Compound  Space group  Case  Functional  Remark  Result
gaseous BCl2(NH3)  -  name: amminedichloroboron  ωB97X-D3(BJ)  -  B–Cl interatomic distance (central atom to ligand) 1.808 angstrom; boron–nitrogen distance 1.608 angstrom; Cl-B-Cl bond angle 118 °; Cl-B-N bond angle 107 °
Rh  Fm-3m  Ni substituting for Rh at an intrinsic stacking fault (ISF) on (111)  r2SCAN  this method missed its lab check  change in fault energy per 1% of sites, estimated for a dilute random solid solution -4.7 mJ/m²
α-quartz SiO2  P3_221  (H_i–F_O) defect complex, charge -1, spin 1/2, about C1 symmetry, nucleus: Si with 3 O at 1.64 to 1.66 Å, 1 H at 1.82 Å and 1 Si at 2.58 Å, with the most spin  HSE06  this charge is never the stable one; the isotropic part lacks core polarization  smallest-magnitude principal value of the ²⁹Si hyperfine tensor -737 MHz; intermediate-magnitude principal value of the ²⁹Si hyperfine tensor -745 MHz; ²⁹Si principal hyperfine coupling constant of largest magnitude -854 MHz
aluminum (110) surface, bare before adsorption, with 8.9 × 10¹⁴ Br atoms/cm² adsorbed  -  0.90 nm² slab cell  r²SCAN+rVV10  a rebuilt layer, which a real surface needn't reach  mean Bader charge per added bromine atom bonded to 1 Al -0.77 e; d(Br-Al), mean for added Br bonded to 1 Al 2.270 angstrom
reaction CuI* + Si(CH3)3* → Cu* + SiI(CH3)3* on Cu(111)  -  -  r²SCAN+rVV10//rev-vdW-DF2  the same calculation in rev-vdW-DF2 missed its lab check; close to its periodic image, so may depend on the cell's size; the saddle is only one stage's, and another may be higher; DFT didn't follow the whole path  barrier height from the separately adsorbed reactants 1.67 eV
the gas-phase abstraction Si(CH3)3(N(CH3)2) + H → Si(CH2)(CH3)2(N(CH3)2) + H2  -  -  r²SCAN-D4//ωB97X-D3(BJ)  the same calculation in ωB97M-V missed its lab check on activation energies  enthalpic barrier at 298 K from infinitely separated reactants along the doublet reaction path 4.6 kJ mol⁻¹
a free-standing (-111) film of 6 cation layers cut from monoclinic (P21/c) ZrO2  -  bare, doped with 2 Y for Zr and 1 O vacancy per 44 Å² cell, dopants in the middle layers  LDA on r²SCAN+rVV10 geometries  not checked against measurements  dopant formation energy with bixbyite Y2O3 as source and monoclinic ZrO2 as sink 0.635 eV per Y; magnitude of the dopant-induced change in the vacuum potential step across the slab 0.37 eV
Ru  P63/mmc  Sn on Ru's site at the top of the slip by 1/3[-12-10] on (10-10)  r2SCAN  -  Q_Bader(Sn), site nearest the fault plane 0.60 e; nearest-neighbour distance of Sn at the site closest to the fault plane 2.589 angstrom; Q_Bader(Sn), far from the fault 0.62 e; distance between Sn and its closest neighboring atom, far from the fault 2.713 angstrom; relaxation volume at a bulk-like site far from the fault plane 6.0 Å3
the gas-phase oxygen transfer RuO4 + CO → RuO3 + CO2  -  -  transition-state theory with Eckart tunneling on r²SCAN-D4//ωB97X-D3(BJ)  the same calculation in ωB97M-V missed its lab check on rates; spin-contaminated; a far lower saddle may exist  log10 k at 100 °C (high-pressure limit, k in cm³ molecule⁻¹ s⁻¹) -22.6; log10 k at 200 °C (high-pressure limit, k in cm³ molecule⁻¹ s⁻¹) -20.4; log10 k at 300 °C (high-pressure limit, k in cm³ molecule⁻¹ s⁻¹) -18.9; log10 k at 400 °C (high-pressure limit, k in cm³ molecule⁻¹ s⁻¹) -17.8
gaseous AuO  -  name: gold monoxide  ωB97M-V//ωB97X-D3(BJ)  not checked against measurements  first vertical ionization energy 9.79 eV; first adiabatic ionization energy 9.79 eV
HfSiO4  I41/amd  As on Hf's site, in the growth that favours it most, with chemical potentials relative to the elements of -1.11 eV for As and -8.91 eV for Hf  r²SCAN with HSE06 band edges + a polaron self-interaction correction  not checked against measurements  energy of formation for net charge 0 with the electron chemical potential at the VBM 3.47 eV
Si(100)-(2×1) slab with one OH at the same end of every dimer in a row and one H at the opposite end  -  Cl atom (bonded to Si of the surface) of reacted BCl3 (split into BCl2HO (with OH from the slab, with no bond to the surface) and Cl (on Si)), surface coverage 0.85 nm⁻²  PBEsol ΔSCF on r²SCAN+rVV10 geometries  not checked against measurements; other products may be lower  Cl 2p3/2 core-electron binding energy shift (ΔCEBE) relative to Cl bound to B in an isolated BCl3 molecule -3.30 eV
slab model of the cubic ZrO2 (110) surface (Fm-3m, free-standing, 12 cation layers)  -  bare slab, symmetry preserved  r²SCAN+rVV10  not checked against measurements; keeps its phase only while its symmetry is held  surface formation energy (mean of both faces) 1.76 J/m2; energy with respect to the bulk monoclinic (P21/c) phase 471.4 meV per cation; ΔE above the lowest-energy configuration found for the same film 55 meV per cation; magnitude of the vacuum-level offset between the two faces 0.00 eV
a-Al2O3-coated a-InGaZn4O7  -  O vacancy with 2 N in place of 2 O beside it (charge +2; 1.2 Å into the amorphous Al2O3 from the interface; nearest its centre are Al at 1.3 Å, N at 1.6 Å and N at 1.8 Å) in a stack  PBEsol on HSE06 geometries  atoms' shifts narrowly missed their lab check; one small model of the interface; includes a wider rearrangement of the stack  initial-state shift in the 2p binding energy of one aluminum atom caused by the defect centered 3.6 Å away 0.13 eV; initial-state shift in the 1s binding energy of one oxygen atom caused by the defect centered 3.7 Å away -0.29 eV; initial-state shift in the 1s binding energy of one oxygen atom caused by the defect centered 3.8 Å away 0.86 eV; initial-state shift in the 2p binding energy of one aluminum atom caused by the defect centered 3.8 Å away 0.74 eV; initial-state shift in the 1s binding energy of one oxygen atom caused by the defect centered 4.1 Å away 1.44 eV; initial-state shift in the 2p binding energy of one aluminum atom caused by the defect centered 4.2 Å away 0.82 eV
clean Mo(110) surface  -  N atom (in H3N2; bonded to 2 H and N, and to Mo of the surface) of the adsorbed product of the step N2H4 → NHNH2* + H* (N2H4 dissociates at a bond to H), surface coverage 0.89 nm⁻²  r²SCAN+rVV10  the product may have lower forms  N–H bond length 1.02 angstrom; d(N–N) 1.45 angstrom; nitrogen–molybdenum bond distance to the surface 2.27 angstrom; height h above the top non-H atom of the adsorbate-free slab 2.1 angstrom
NH2/NH-terminated β-Si3N4(0001) (6.0 NH2 nm⁻², 6.0 NH nm⁻²)  -  band of the C-H stretch of CH bonded to two C and Hf (5 modes per cell) at the reacting site after the step N-H* + HfCp(NMe2)3 → N-Hf(C5H5)(NMe2)2* + HNMe2, 1.5 nm² per periodic cell  PBEsol  such values missed their lab check in r2SCAN+rVV10; the product may have lower forms  intensity-weighted band centre (harmonic) 3142 cm^-1